| crystal | space group | case | experiment | functional | remark | ΔEf [eV atom⁻¹] |
|---|---|---|---|---|---|---|
| N7Sc4Y3 | R-3m | R-3m ordering, 43% unlike pairs | - | DFT-LDA | doubtful: it includes the strain energy of another functional's geometry | -2.40 |
| HfN3NbZr | P-3m1 | - | - | DFT (PBEsol) | - | -1.73 |
| CNTaV | P3m1 | - | - | SevenNet-0 (machine-learned potential) | - | -0.61 |
| Rb3Sr | Pm-3m | - | - | optB88-vdW | - | 0.11 |
| InAlPAs | Cc | - | - | PET-OMat-S (machine-learned potential) | - | -0.39 |
| Ni6SbSe2 | I4mm | - | - | r2SCAN meta-GGA | doubtful: it includes the strain energy of another functional's geometry | -0.18 |
| MgO8Zr4 | R-3m | - | - | DFT (PBE) | doubtful: it includes the strain energy of another functional's geometry | -2.92 |
| AlGaSb2 | P-4m2 | - | - | DFT (PBEsol) | - | -0.12 |
| Al4SSeTe2 | P3 | - | - | PBE+D3(BJ) | - | -0.48 |
| Ag2TaNbO6 | R3 | - | - | DFT (PBEsol) | doubtful: it includes the strain energy of another functional's geometry | -2.04 |
| CaSrCrBiSe6 | F-43m | - | - | DFT (PBE) | - | -0.60 |
| AlBaSn | P-6m2 | - | - | r2SCAN meta-GGA | - | -0.57 |
| HMn2NaO5 | Cm | - | - | SCAN | not the ground state; doubtful: it includes the strain energy of another functional's geometry | -1.75 |
| HfN2Ti | P4/mmm | - | - | PET-MAD-S 1.6 (machine-learned potential) | - | -1.93 |
| PSn | P63/mmc | wurtzite starting geometry | - | PET-OMat-S (machine-learned potential) | - | 0.05 |
| Au2GeMnS4 | I-42m | - | - | DFT (PBEsol) | - | -0.16 |
| MgGe3O7 | C2 | - | - | MACE-MPA-0+D3(BJ) (machine-learned potential) | - | -2.06 |
| SSn3Te2 | P-3m1 | P-3m1 ordering, 17% unlike pairs | - | PET-OMAD-S (machine-learned potential) | - | -0.34 |
| NbO3Sr | Cmcm | - | - | DFT (PBE) | doubtful: it includes the strain energy of another functional's geometry | -2.66 |
| MgNa3Se4Y | P-43m | - | - | DFT-LDA | doubtful: it includes the strain energy of another functional's geometry | -1.09 |
| LuPt2Si2 | I4/mmm | - | - | DFT (PBEsol) | - | -1.00 |
| AlGaIn2O6 | P-6m2 | - | - | WC | doubtful: it includes the strain energy of another functional's geometry | -2.04 |
| Sr2RuNbO6 | I4/m | - | - | DFT (PBE) | doubtful: it includes the strain energy of another functional's geometry | -2.40 |
| Cd2Cl8KY | Cm | - | - | DFT (PBEsol) | - | -1.59 |
| Ba2Mn2VF12 | P-1 | - | - | PBE+U | - | -3.44 |
| AsGaPTl | R3m | - | - | PET-OMAD-S (machine-learned potential) | - | -0.05 |
| AlN2ScTi4 | P-6m2 | - | - | DFT (PBEsol) | - | -1.14 |
| AlFe3H | Pm-3m | ferromagnetic configuration | - | DFT (PBEsol) | - | -0.21 |
| HfMoSe8V2 | Cmmm | - | - | SCAN | doubtful: it includes the strain energy of another functional's geometry | -0.71 |
| RbO | Fm-3m | - | Rb2O2 (Immm): formation enthalpy -472 kJ/mol (298 K) | WC | - | -0.60 |
| LuMg2O6Ta | P4/mmm | - | - | DFT (PBEsol) | - | -2.39 |
| Rb4PtPdF12 | R-3m | - | - | SCAN | doubtful: it includes the strain energy of another functional's geometry | -2.38 |